Calculated properties

B19 VPt(001) surface, film 14.2 angstroms in thickness | r2SCAN meta-GGA | work function Φ 5.01 eV
Fe1 Rh3 Sc4(100) surface (space group I4/mmm), film 11.2 angstroms in thickness | r2SCAN meta-GGA (remark: doubtful: the cell isn't fully relaxed) | average DOS within approximately ±0.2 eV of the Fermi level 0.676 states/eV per atom | degree of spin polarisation around EF -14.97 % | largest local spin magnetic moment μ_spin 2.911 μ_B
bowieite (Rh2S3), (010) surface, film 11.9 angstroms in thickness | DFT (PBEsol) | γ_surf 1.29 J/m2
Cu2 In1 Lu2(100) surface (space group P4/mbm), film 3.6 angstroms in thickness | r2SCAN meta-GGA | calculated band gap 0.00 eV